Calculated properties

PBE run on tetragonal NaLiPtH4 (I-4m2, No. 119) finished: one-third of the trace of the high-frequency dielectric tensor = 3.885, static refractive index n(0) averaged over directions = 1.971
PBEsol run on SnGe3O8 (P2) finished: one-third of the trace of the high-frequency dielectric tensor = 4.671, static refractive index n(0) averaged over directions = 2.161
PBE run on monoclinic ordered In0.25Ga0.25Al0.5N (Pm, No. 6) finished: one-third of the trace of the high-frequency dielectric tensor = 5.702
PBEsol run on orthorhombic Li4SiCPN3 (Amm2, No. 38) finished: one-third of the trace of the high-frequency dielectric tensor = 3.817
PBEsol run on orthorhombic YScAl2N4 (Pmm2, No. 25) (remark: doubtful) finished: one-third of the trace of the high-frequency dielectric tensor = 8.332, static refractive index n(0) averaged over directions = 2.886
r2SCAN run on Li8SO3 (Pm-3m) finished: one-third of the trace of the high-frequency dielectric tensor = 3.084
PBEsol run on rhombohedral Y2ScAlO6 (R3, No. 146) finished: one-third of the trace of the high-frequency dielectric tensor = 4.293, static refractive index n(0) averaged over directions = 2.072, birefringence (ne − no) = -0.058
PBEsol run on tetragonal Rb2SnBr2Cl4 (I4/mmm, No. 139) finished: one-third of the trace of the high-frequency dielectric tensor = 3.159, static refractive index n(0) averaged over directions = 1.777
PBEsol run on trigonal PbSi3C4 (P3m1, No. 156) (remark: doubtful) finished: one-third of the trace of the high-frequency dielectric tensor = 8.782, static refractive index n(0) averaged over directions = 2.963
PBEsol run on MgZnTe2 (P3m1) (remark: doubtful) finished: one-third of the trace of the high-frequency dielectric tensor = 7.218, static refractive index n(0) averaged over directions = 2.687
PBEsol run on cubic ordered Ba0.5Sr0.5TiO3 (Fm-3m, No. 225) finished: one-third of the trace of the high-frequency dielectric tensor = 6.561, static refractive index n(0) averaged over directions = 2.561, birefringence (ne − no) = 0.000 [experiment: Ba0.5Sr0.5TiO3 (alloy, Pm-3m): electronic permittivity 5.37 (298 K, square of refractive index, film deposited at 0% OMR, refractive index squared), refractive index 2.37 (film, at 600 nm, 298 K)]
r2SCAN run on orthorhombic Li4AgCl3Br2 (Immm, No. 71) finished: one-third of the trace of the high-frequency dielectric tensor = 3.339, static refractive index n(0) averaged over directions = 1.827
PBE run on orthorhombic AlBPN (I2_12_12_1, No. 24) finished: one-third of the trace of the high-frequency dielectric tensor = 10.93, static refractive index n(0) averaged over directions = 3.305
PBE run on orthorhombic ordered AlP0.2As0.6Sb0.2 (Imm2, No. 44) (remark: doubtful) finished: one-third of the trace of the high-frequency dielectric tensor = 9.938, static refractive index n(0) averaged over directions = 3.152
LDA run on ScF3 (Pm-3m) finished: one-third of the trace of the high-frequency dielectric tensor = 2.262, static refractive index n(0) averaged over directions = 1.504, birefringence (ne − no) = 0.000 [experiment: refractive index 1.401 (at 589 nm)]
r2SCAN run on TlInPb2I6 (Amm2) finished: one-third of the trace of the high-frequency dielectric tensor = 6.128, static refractive index n(0) averaged over directions = 2.476